First-principles data

Within RPA@PBEsol//r2SCAN+rVV10, the reaction HCl(g) → HCl(surface, split or whole) on Si0.5Ge0.5(100)-(2×1), with one H on each dimer atom, after adsorbing 4.9 HCl per nm² (1.23 nm² cell) (remark: r2SCAN+rVV10 missed its lab check on metals; a rebuilt layer, which a real surface needn't reach; one random arrangement of the alloy) is found to have a mean reaction energy between zero coverage and this coverage of -0.68 eV. The reaction O(surface) + F2(g) → 2 F(surface) + 1/2 O2(g) on rearranged F-bearing amorphous SiO2 surface in which 2.8 O atoms per nm² have each been replaced by 2 F (lateral cell area of 1.45 nm²) was studied in RPBE//r2SCAN+rVV10 (remark: not checked against measurements; one patch of a glass that a learned potential made), where its mean reaction energy between zero coverage and this coverage equals -3.92 eV. The reaction H(g) → H(surface) on bare Al(110) following hydrogen adsorption, 2.2 × 10¹⁴ cm⁻² H added (lateral cell area of 0.90 nm²) was studied in r2SCAN+rVV10 (remark: this method missed its lab check), where its mean reaction energy between zero coverage and this coverage equals -2.32 eV. The reaction HBr(g) → HBr(surface, split or whole) on initially clean monoclinic HfO2(-111) with 0.8 HBr per nm² adsorbed (lateral cell area of 1.31 nm²) was studied in RPBE//r2SCAN+rVV10 (remark: not checked against measurements), where its mean reaction energy between zero coverage and this coverage equals -1.28 eV. Within RPBE//r2SCAN+rVV10, the reaction HF(g) → F(surface) + 1/2 H2(g) on originally adsorbate-free Si(100) with buckled dimer rows in p(2×2) order, with 6.8 F nm⁻² added by adsorption (lateral cell area of 1.18 nm²) (remark: r2SCAN+rVV10 missed its lab check on metals) is found to have a mean reaction energy between zero coverage and this coverage of -1.68 eV. Within r2SCAN+rVV10, the reaction 1/2 S2(g) → S(surface) on bare Ni(100) following sulfur adsorption, 1.0 × 10¹⁴ cm⁻² S added (lateral cell area of 0.96 nm²) (remark: this method missed its lab check) is found to have a mean reaction energy between zero coverage and this coverage of -3.76 eV. The reaction 1/2 H2(g) → H(surface) on initially bare Cu(100), after adsorbing 11.8 H per nm² (1.01 nm² cell) was studied in RPBE//r2SCAN+rVV10 (remark: r2SCAN+rVV10 missed its lab check), where its mean reaction energy between zero coverage and this coverage equals -0.02 eV and its incremental reaction energy, averaged from 7.9 per nm² up to this coverage equals 0.00 eV. Within RPBE//r2SCAN+rVV10, the reaction OH(surface) + 1/2 F2(g) → F(surface) + 1/2 O2(g) + 1/2 H2(g) on β-Si3N4(0001) carrying OH at 6.0 per nm² and NH at 6.0 per nm², with 2.0 OH per nm² converted to F (lateral cell area of 1.50 nm²) (remark: not checked against measurements; the starting surface has a lower form) is found to have a mean reaction energy between zero coverage and this coverage of -0.82 eV. Within r2SCAN+rVV10, the reaction 1/2 H2(g) → H(surface) on originally adsorbate-free Ge(100) with buckled dimer rows in p(2×2) order, with 4.7 H nm⁻² added by adsorption (lateral cell area of 1.28 nm²) (remark: this method missed its lab check on metals) is found to have a mean reaction energy between zero coverage and this coverage of -0.65 eV and an incremental reaction energy, averaged from 3.1 per nm² up to this coverage of -0.70 eV. The reaction S(surface) + HF(g) + 1/2 H2(g) → F(surface) + H2S(g) on 1L-MoS2 after S → F exchange of 2.9 S per nm² (lateral cell area of 1.40 nm²) was studied in r2SCAN+rVV10 (remark: not checked against measurements), where its mean reaction energy between zero coverage and this coverage equals 1.97 eV and its incremental reaction energy, averaged from 1.4 per nm² up to this coverage equals 1.91 eV. Within HSE06//r2SCAN+rVV10, the reaction O(surface) + F2(g) → 2 F(surface) + 1/2 O2(g) on rearranged form of fluorinated rutile TiO2(110), with terminal F and bridging F, after replacing 5.2 O per nm² by 2 F each (1.15 nm² cell) (remark: not checked against measurements; a rebuilt layer, which a real surface needn't reach; sensitive to the slab's thickness) is found to have a mean reaction energy between zero coverage and this coverage of -4.06 eV. The reaction Cl(g) → Cl(surface) on initially bare Pt(111), after adsorbing 7.5 Cl per nm² (0.80 nm² cell) was studied in RPBE//r2SCAN+rVV10 (remark: r2SCAN+rVV10 missed its lab check; r2SCAN+rVV10's magnetism here may be an artefact), where its mean reaction energy between zero coverage and this coverage equals -2.03 eV. Within rev-vdW-DF2//r2SCAN+rVV10, the reaction OH(surface) + 1/2 Br2(g) → Br(surface) + 1/2 O2(g) + 1/2 H2(g) on hydroxylated wz-ZnO(0001) with a bridging OH density of 5.6 nm⁻², after 1.8 nm⁻² of the OH were replaced by Br (lateral cell area of 1.08 nm²) (remark: not checked against measurements; a rebuilt layer, which a real surface needn't reach; the polar slab has an unscreened field) is found to have a mean reaction energy between zero coverage and this coverage of 0.67 eV. Within r2SCAN+rVV10, the reaction 1/2 F2(g) → F(surface) on bare GaN(10-10) following fluorine adsorption, 2.0 × 10¹⁴ cm⁻² F added (lateral cell area of 0.99 nm²) (remark: not checked against measurements) is found to have a mean reaction energy between zero coverage and this coverage of -3.08 eV. The reaction OH(surface) + 1/2 F2(g) → F(surface) + 1/2 O2(g) + 1/2 H2(g) on F-substituted, OH-terminated amorphous InGaZnO4 (rearranged, 0.9 OH nm⁻² replaced) (lateral cell area of 1.16 nm²) was studied in r2SCAN+rVV10 (remark: not checked against measurements; one patch of a glass that a learned potential made), where its mean reaction energy between zero coverage and this coverage equals -0.71 eV. Within r2SCAN+rVV10, the reaction OH(surface) + HCl(g) → Cl(surface) + H2O(g) on hydroxylated (0001) surface of α-Al2O3 (15.3 bridging OH per nm²) after OH-to-Cl exchange of 5.1 per nm² (lateral cell area of 1.37 nm²) (remark: not checked against measurements; a rebuilt layer, which a real surface needn't reach) is found to have a mean reaction energy between zero coverage and this coverage of 0.37 eV and an incremental reaction energy, averaged from 0.7 per nm² up to this coverage of 0.37 eV. Within rev-vdW-DF2//r2SCAN+rVV10, the reaction S(g) → S(surface) on initially bare Mo(100), after adsorbing 1.3 S per nm² (0.79 nm² cell) (remark: r2SCAN+rVV10 missed its lab check; a rebuilt layer, which a real surface needn't reach; r2SCAN+rVV10's magnetism here may be an artefact) is found to have a mean reaction energy between zero coverage and this coverage of -6.66 eV. The reaction 1/2 O2(g) → O(surface) on bare NiAl(110) following oxygen adsorption, 4.3 × 10¹⁴ cm⁻² O added (lateral cell area of 0.92 nm²) was studied in RPBE//r2SCAN+rVV10 (remark: r2SCAN+rVV10 missed its lab check), where its mean reaction energy between zero coverage and this coverage equals -2.97 eV and its incremental reaction energy, averaged from 1.1 per nm² up to this coverage equals -3.07 eV. Within RPBE//r2SCAN+rVV10, the reaction N(surface) + 3/2 F2(g) → 3 F(surface) + 1/2 N2(g) on initially bare TiN(100), after replacing 8.4 N per nm² by 3 F each (0.71 nm² cell) (remark: not checked against measurements; a rebuilt layer, which a real surface needn't reach) is found to have a mean reaction energy between zero coverage and this coverage of -9.81 eV. Within rev-vdW-DF2//r2SCAN+rVV10, the reaction NH2(surface) + 1/2 F2(g) → F(surface) + 1/2 N2(g) + H2(g) on AlN(10-10), with one NH2 on each top Al and one H on each top N, after replacing 2.2 NH2 per nm² by F (lateral cell area of 0.93 nm²) (remark: not checked against measurements) is found to have a mean reaction energy between zero coverage and this coverage of -3.25 eV. Within (RPA+rSE)@PBEsol//r2SCAN+rVV10, the reaction HCl(g) → HCl(surface, split or whole) on initially clean bixbyite In2O3(111) after adsorption of 10.1 HCl/nm² (lateral cell area of 1.78 nm²) (remark: not checked against measurements; a rebuilt layer, which a real surface needn't reach) is found to have a mean reaction energy between zero coverage and this coverage of -1.15 eV.